First-principles data

Compound & Symmetry & Theory & Volume [Å^3/atom] \\
\hline
ordered Ga0.5In0.5As0.25Sb0.75 & No. 6 & PET-OMat-S+D3(BJ) (machine-learned potential) & 30.3 \\